Simulation summary

With GGA-PBEsol, we obtain for tetragonal Cd₅FeY in No. 123 (biaxial ε∥ = -1.6%, (110) plane) (remark: not the ground state) a lattice parameter a of 4.634 Å, a c lattice constant of 6.895 Å, a crystallographic density Dx of 7.933 g/cc, a ⟨dNN⟩ of 2.817 Å, a shortest Cd nearest-neighbour distance of 2.708 Å and a longest Cd bond length in the first coordination shell of 3.332 Å.